First-principles data

orthorhombic InRbTe3Yb (space group No. 63) by r²SCAN+rVV10 → g(EF) 0.54 per eV per atom
monoclinic Pd2Pt8Ta (space group No. 12) by r2SCAN → g(EF) 1.02 per eV per atom
orthorhombic PtSe5Ta (space group No. 63) by r²SCAN+rVV10 → g(EF) 0.20 per eV per atom
Ni2Zn2Ga (space group C2/m) by r2SCAN → g(EF) 0.28 per eV per atom
Sc9MgIn2 (space group P4/mmm) by r2SCAN → g(EF) 0.78 per eV per atom
tetragonal RuScZnZr (space group No. 99) by r2SCAN → g(EF) 0.66 per eV per atom
Zr3FeZn (space group Fmmm) by r2SCAN → g(EF) 0.82 per eV per atom
tetragonal CMn6NZn2 (space group No. 123) by r2SCAN → g(EF) 0.36 per eV per atom
CoIrZnAl (space group F-43m) by r2SCAN → g(EF) 0.23 per eV per atom
tetragonal AuCo2FeN (space group No. 123) by r2SCAN → g(EF) 0.56 per eV per atom
rhombohedral Cm2TeI2 (space group No. 166) by r²SCAN+rVV10 → g(EF) 0.38 per eV per atom
Mg8RuPt2 (space group Immm) by r2SCAN → g(EF) 0.41 per eV per atom
orthorhombic RhS2Zr6 (space group No. 58) by r2SCAN → g(EF) 0.71 per eV per atom
Au3InBi (space group P21/m) by r2SCAN → g(EF) 0.38 per eV per atom
trigonal BaLiPt2Sn2 (space group No. 164) by r2SCAN → g(EF) 0.52 per eV per atom
Au7InGe2 (space group I4/mmm) by r2SCAN → g(EF) 0.35 per eV per atom
orthorhombic GaHf2Zn3 (space group No. 25) by r2SCAN → g(EF) 0.39 per eV per atom
monoclinic FeGe3Zr3 (space group No. 12) by r2SCAN → g(EF) 0.39 per eV per atom
orthorhombic STi2 (space group No. 62) by r2SCAN → g(EF) 0.63 per eV per atom
orthorhombic Ag5Pd3 (space group No. 65) by r2SCAN → g(EF) 0.28 per eV per atom
Y3ScIr8 (space group R3m) by r2SCAN → g(EF) 0.54 per eV per atom
hexagonal InSb3Zr5 (space group No. 193) by r2SCAN → g(EF) 0.39 per eV per atom
tetragonal B2Mg2Rh5Ta (space group No. 127) by r2SCAN → g(EF) 0.24 per eV per atom
monoclinic Cu2Pt4Rh3 (space group No. 12) by r2SCAN → g(EF) 1.15 per eV per atom